Computed values

monoclinic Mg6SeSTe4 (C2/m, no. 12), neutral Te monovacancy (site 2 of 2), 36-atom host supercell | PBE0 | calculated largest gap near E$_{F}$: 1.458 eV | calculated energy gap between occupied and unoccupied states: 1.458 eV